ZnGeAsP (Cc, #9) (temperature: 300) was studied in r²SCAN, where its κ_L along c at 300 K (r2SCAN-BTE) equals 23.50 W m⁻¹ K⁻¹.
wurtzite-stannite Cu₂HgSiS₄ was studied in r²SCAN, where its κ_L along c at 300 K (r2SCAN-BTE) equals 1.55 W m⁻¹ K⁻¹.
Within r²SCAN, Na₂ZnPtO₄ (P2/c, #13) (temperature: 300) is found to have a κ_L along c at 300 K (r2SCAN-BTE) of 9.55 W m⁻¹ K⁻¹.
Within r²SCAN, MgIn2O4 (P4122) (temperature: 300) is found to have a κ_L along c at 300 K (r2SCAN-BTE) of 15.31 W m⁻¹ K⁻¹.
Within r²SCAN, tricalcium aluminate (R3c, #161) (temperature: 300) is found to have a κ_L along c at 300 K (r2SCAN-BTE) of 1.60 W m⁻¹ K⁻¹.
Within r²SCAN, AgInSnS₄ (P4₁22, #91) (temperature: 300, grain: 20) is found to have a κ_L along c at 300 K (r2SCAN-BTE) of 2.24 W m⁻¹ K⁻¹.
Bi₃AlS₆ (P2₁/m, #11) (temperature: 300) was studied in r²SCAN+rVV10, where its κ_L along c at 300 K (r2SCAN-BTE) equals 0.92 W m⁻¹ K⁻¹.
Within r²SCAN, hexaindium heptasulfide (P2₁/m, #11) (temperature: 300) is found to have a κ_L along c at 300 K (r2SCAN-BTE) of 0.43 W m⁻¹ K⁻¹.
Cu2InAlSe2S2 (P1) was studied in r²SCAN, where its κ_L along c at 300 K (r2SCAN-BTE) equals 5.19 W m⁻¹ K⁻¹.
Within r²SCAN+rVV10, chalcopyrite CuGaSe2 (I-42d) (temperature: 300) is found to have a κ_L along c at 300 K (r2SCAN-BTE) of 9.67 W m⁻¹ K⁻¹.
Ga2Al4O9 (P-3c1) (temperature: 300, grain: 1) was studied in r²SCAN, where its κ_L along c at 300 K (r2SCAN-BTE) equals 17.59 W m⁻¹ K⁻¹.
ZrSi2O6 (C2/c) (temperature: 300) was studied in r²SCAN, where its κ_L along c at 300 K (r2SCAN-BTE) equals 2.72 W m⁻¹ K⁻¹.
BiSc₃(BO₃)₄ (R3, #146) (temperature: 300) was studied in r²SCAN, where its κ_L along c at 300 K (r2SCAN-BTE) equals 3.59 W m⁻¹ K⁻¹.
Within r²SCAN, Zn₂GeS₄ (I-42m, #121) (temperature: 300) is found to have a κ_L along c at 300 K (r2SCAN-BTE) of 16.78 W m⁻¹ K⁻¹.
Within r²SCAN, Mg₂ZnTe₃ (Cmc2₁, #36) (temperature: 300, grain: 50) is found to have a κ_L along c at 300 K (r2SCAN-BTE) of 11.37 W m⁻¹ K⁻¹ and a ratio of polycrystalline to single-crystal lattice thermal conductivity for 50 nm grains at 300 K in r2SCAN of 30.2 %.
AgZnGaSe₃ (C222₁, #20) (temperature: 300) was studied in r²SCAN, where its κ_L along c at 300 K (r2SCAN-BTE) equals 1.80 W m⁻¹ K⁻¹.
CaNb₂O₄ (Pbcn, #60) (temperature: 300) was studied in r²SCAN, where its κ_L along c at 300 K (r2SCAN-BTE) equals 22.04 W m⁻¹ K⁻¹.
magnesium thiogallate (I-4, #82) (temperature: 300) was studied in r²SCAN+rVV10, where its κ_L along c at 300 K (r2SCAN-BTE) equals 13.00 W m⁻¹ K⁻¹.
Within r²SCAN, SrMg3SiN4 (Cm) (temperature: 300, grain: 20) is found to have a κ_L along c at 300 K (r2SCAN-BTE) of 7.34 W m⁻¹ K⁻¹.
Within r²SCAN+rVV10, CuBe2GaTe4 (I-4) (temperature: 300) is found to have a κ_L along c at 300 K (r2SCAN-BTE) of 18.01 W m⁻¹ K⁻¹.
Within r²SCAN, CdAl₄As₄Se (Imm2, #44) (temperature: 300) is found to have a κ_L along c at 300 K (r2SCAN-BTE) of 12.79 W m⁻¹ K⁻¹.
Within r²SCAN, ZrSnO₄ (P2/c, #13) (temperature: 300) is found to have a κ_L along c at 300 K (r2SCAN-BTE) of 13.65 W m⁻¹ K⁻¹.
LaGaTeO₆ (P312, #149) (temperature: 300) was studied in r²SCAN, where its κ_L along c at 300 K (r2SCAN-BTE) equals 6.90 W m⁻¹ K⁻¹.
Within r²SCAN, In₅P₃S₃ (Cm, #8) (temperature: 300) is found to have a κ_L along c at 300 K (r2SCAN-BTE) of 10.38 W m⁻¹ K⁻¹.
Ba₂(CN₂)F₂ (Cmce, #64) (temperature: 300) was studied in r²SCAN, where its κ_L along c at 300 K (r2SCAN-BTE) equals 2.87 W m⁻¹ K⁻¹.
Ga3AlN4 (Pmn21) (temperature: 300) was studied in r²SCAN, where its κ_L along c at 300 K (r2SCAN-BTE) equals 135.50 W m⁻¹ K⁻¹ and its lattice thermal conductivity enhancement on isotopic purification at 300 K (r2SCAN) equals 7.1 %.
BiScTe₃ (R3m, #160) was studied in r²SCAN+rVV10, where its κ_L along c at 300 K (r2SCAN-BTE) equals 0.97 W m⁻¹ K⁻¹, its thermal-conductivity-weighted median phonon mean free path at 300 K from r2SCAN BTE calculations equals 35.3 nm and its four-phonon scattering fraction for heat-carrying modes at 300 K from the Boltzmann transport equation with r2SCAN equals 7.6 %.
Within r²SCAN, ZnBe2Te3 (Imm2) (temperature: 300) is found to have a κ_L along c at 300 K (r2SCAN-BTE) of 19.61 W m⁻¹ K⁻¹.
CdSiAsP (Cc) (temperature: 300) was studied in r²SCAN, where its κ_L along c at 300 K (r2SCAN-BTE) equals 10.30 W m⁻¹ K⁻¹.
Within r²SCAN, La₃BiO₆ (I2₁3, #199) (temperature: 300) is found to have a κ_L along c at 300 K (r2SCAN-BTE) of 1.71 W m⁻¹ K⁻¹.
ScAlCO (R-3m) (temperature: 300) was studied in r²SCAN, where its κ_L along c at 300 K (r2SCAN-BTE) equals 16.77 W m⁻¹ K⁻¹.
AgMgInTe3 (Cm) (temperature: 300) was studied in r²SCAN, where its κ_L along c at 300 K (r2SCAN-BTE) equals 1.93 W m⁻¹ K⁻¹ and its lattice thermal conductivity enhancement on isotopic purification at 300 K (r2SCAN) equals 0.82 %.